Computed values

crystal & system & method & remark & core-level C 1s binding energy (from the vacuum level of the adsorbate-free surface, calibrated to one measured line) [eV] \\
\hline
a-HfO2 functionalized with OH at 6.7 groups/nm² & C atom (in C6H17HfN2O; bonded to 2 H, N and C; 1.1 Å below the adsorbate-free surface's top heavy atom) of the adsorbed product of the step O-Hf(NEtMe)3* + H2O → O-Hf(NEtMe)2(OH)* + HNEtMe (earlier: Hf(NEtMe)4 binds at O-H and loses NEtMe as HNEtMe), areal coverage of 0.84 per square nanometer & HSE06 ΔSCF on r2SCAN+rVV10 geometries & its lab check passed, but had no case like this; one small patch, and a learned potential made the glass; the product may have lower forms & 289.68 \\